{"compound": "AuBiPb3S4Se", "space_group": "Cm, #8", "method": "rev-vdW-DF2", "mass density [g/cm3]": 7.64, "formation energy ΔEcp relative to the most competing phases [meV per atom]": 46}
{"compound": "mitrofanovite Pt3Te4", "method": "r2SCAN+rVV10", "mass density [g/cm3]": 10.97, "formation energy ΔEcp relative to the most competing phases [meV per atom]": -6, "cohesive energy Ec [eV per atom]": 4.46, "D(EF) [per eV per atom]": 0.29}
{"compound": "CuAl2-type NiTa2", "space_group": "I4/mcm, #140", "method": "r2SCAN", "mass density [g/cm3]": 15.06, "formation energy ΔEcp relative to the most competing phases [meV per atom]": -58, "cohesive energy Ec [eV per atom]": 7.11, "D(EF) [per eV per atom]": 0.85}
{"compound": "CdCr2Te3", "space_group": "I-4m2, #119", "method": "r2SCAN+rVV10", "mass density [g/cm3]": 5.28, "formation energy ΔEcp relative to the most competing phases [meV per atom]": 186, "cohesive energy Ec [eV per atom]": 2.98, "D(EF) [per eV per atom]": 0.48}
{"compound": "SrCaScN2", "space_group": "P3m1", "method": "r2SCAN", "mass density [g/cm3]": 3.50, "formation energy ΔEcp relative to the most competing phases [meV per atom]": 147, "cohesive energy Ec [eV per atom]": 4.70, "D(EF) [per eV per atom]": 0.14}
{"compound": "O4TaTi", "space_group": "I41md, #109", "method": "r2SCAN+U", "mass density [g/cm3]": 7.09, "formation energy ΔEcp relative to the most competing phases [meV per atom]": -46}
{"compound": "As4Ga2In2TeZn", "space_group": "Cm, #8", "method": "r2SCAN+rVV10", "mass density [g/cm3]": 5.56, "formation energy ΔEcp relative to the most competing phases [meV per atom]": 32, "cohesive energy Ec [eV per atom]": 3.17}
{"compound": "O2Se", "space_group": "Pna21, #33", "method": "r2SCAN+rVV10", "mass density [g/cm3]": 4.26, "formation energy ΔEcp relative to the most competing phases [meV per atom]": 31, "cohesive energy Ec [eV per atom]": 3.52, "experimental value": "O2Se (selenolite, P42/mbc): density 4.16 g/cm³ (calculated from X-ray cell)"}
{"compound": "trechmannite (AgAsS2)", "method": "r2SCAN+rVV10", "mass density [g/cm3]": 4.82, "cohesive energy Ec [eV per atom]": 3.27, "experimental value": "density 4.77 g/cm³ (trechmannite, synthetic, X-ray density)"}
{"compound": "GaNiTa", "space_group": "F-43m, #216", "method": "r2SCAN", "mass density [g/cm3]": 11.07, "formation energy ΔEcp relative to the most competing phases [meV per atom]": -3}
{"compound": "InMoN2", "space_group": "P3m1, #156", "method": "PBEsol", "mass density [g/cm3]": 7.75, "formation energy ΔEcp relative to the most competing phases [meV per atom]": 38, "D(EF) [per eV per atom]": 0.33}
{"compound": "AsSb2Se", "space_group": "Cm, #8", "method": "r2SCAN+rVV10", "mass density [g/cm3]": 6.33, "formation energy ΔEcp relative to the most competing phases [meV per atom]": 118, "cohesive energy Ec [eV per atom]": 2.85, "D(EF) [per eV per atom]": 0.31}
{"compound": "HgP2", "space_group": "Pna21, #33", "method": "r2SCAN+rVV10", "mass density [g/cm3]": 6.39, "formation energy ΔEcp relative to the most competing phases [meV per atom]": 3, "cohesive energy Ec [eV per atom]": 2.61}
{"compound": "zinc-blende GaN", "space_group": "F-43m, #216", "method": "r2SCAN", "mass density [g/cm3]": 6.11, "formation energy ΔEcp relative to the most competing phases [meV per atom]": 7, "cohesive energy Ec [eV per atom]": 4.46, "experimental value": "density 6.095 g/cm³ (zincblende); GaN (wurtzite, P63mc): cohesive energy 203 kcal/mol"}
{"compound": "BaK2O12Os4", "space_group": "R-3, #148", "method": "r2SCAN+rVV10", "mass density [g/cm3]": 6.90, "formation energy ΔEcp relative to the most competing phases [meV per atom]": 79, "cohesive energy Ec [eV per atom]": 5.37}
{"compound": "GaLu3Mg2O12Ti2", "space_group": "I41/acd, #142", "method": "r2SCAN", "mass density [g/cm3]": 6.66, "formation energy ΔEcp relative to the most competing phases [meV per atom]": 24, "cohesive energy Ec [eV per atom]": 6.45}